{"formula": "anorpiment (As2S3)", "xc": "r2SCAN+rVV10", "average phonon frequency of the As atoms [cm^-1]": 168, "average phonon frequency of the S atoms [cm^-1]": 235}
{"formula": "monoclinic YLa5N6", "sg": "C2/m, no. 12", "case": "holes", "xc": "r2SCAN+SOC", "remark": "The undoped crystal's own electrons and holes change the coefficient by 10 μV/K or more up to 10¹⁸ per cm³ at 300 K, up to 10²⁰ at 600 K and up to 10²⁰ at 900 K, and the second set's often at heavier doping and lower temperature too. Those values, of which some even have their sign reversed, hang on the gap, and on giving electrons and holes the same relaxation time. r2SCAN usually makes a gap too narrow. HSE06 gives these bands a gap of 0.74 eV", "thermoelectric power (TEP) at 900 K with doping of 1e+18 per cubic centimetre [uV/K]": -120, "thermoelectric power (TEP) at 900 K with doping of 1e+19 per cubic centimetre [uV/K]": -98, "thermoelectric power (TEP) at 900 K with doping of 1e+20 per cubic centimetre [uV/K]": 138, "thermoelectric power (TEP) at 900 K with doping of 1e+21 per cubic centimetre [uV/K]": 188}
{"formula": "monoclinic Nb2TiO7", "sg": "Cm, no. 8", "case": "holes", "xc": "HSE06+SOC", "remark": "The holes are so heavy that they may hop rather than move in bands, which the calculation assumes", "maximum power factor per unit relaxation time (PF/τ) at 300 K [×10¹⁰ W/(m K² s)]": 9.2, "maximum power factor per unit relaxation time (PF/τ) at 600 K [×10¹⁰ W/(m K² s)]": 14, "maximum power factor per unit relaxation time (PF/τ) at 900 K [×10¹⁰ W/(m K² s)]": 17}
{"formula": "orthorhombic Zn6Mg6La", "sg": "Immm, no. 71", "xc": "r2SCAN", "ω_p [eV]": 4.8, "Fermi velocity v_F (rms) [×10⁶ m/s]": 0.81, "N_↑(E_F) + N_↓(E_F) [per eV per atom]": 0.26, "dimensionless electron–phonon coupling (EPC) strength λ": 0.25, "transport EPC parameter": 0.25, "median phonon energy weighted by α_tr²F(ω)/ω [meV]": 13}